wurtzite aluminium nitride, gallium–calcium defect pair (Ga_Al–Ca_Al) by hybrid DFT (HSE06) (remark: shallow levels aren't counted) => upper limit of the stable charge-state range 1 e, lowest stable net charge -1 e
Ba2Mg(BO3)2 (R-3m), La on Ba's site by r²SCAN with HSE06 band edges => (+/0) donor level above the valence band 5.24 eV, donor ionization energy (+/0) 1.37 eV, acceptor ionization energy (0/−) 5.73 eV, (0/−) acceptor level below the conduction band 0.88 eV
Ta2FeB2 (tantalum iron boride) (P4/mbm), (110) slab, outermost layer B, subsurface Ta2B2 by DFT (r2SCAN) => WF 4.9 eV
Y3CoAlS7 (P63), (10-10) surface, ending in half a plane of Co over S, S, S, Y, Y, S, AlS, Y, S, S, S, S, Y, AlS, S, Y, Y, S, S, S and 2 Co, from the bulk band edges by DFT (r2SCAN) => CBM depth below vacuum 5.2 eV